Cs2Hg3Br8 in Cm
functional: r2SCAN+rVV10
electric field gradient V_zz at Cs: 5.93 ×10²¹ V/m²
η_Q(Cs): 0.03
Cs quadrupolar coupling constant C_Q (absolute value): 0.492 MHz
highest NQR transition frequency for Cs: 0.105 MHz